First-principles data

HSE predicts that the (11-20) surface of CsLaTe2 (R3m) (9.3 Å film) has a surface energy γ of 0.37 J/m^2.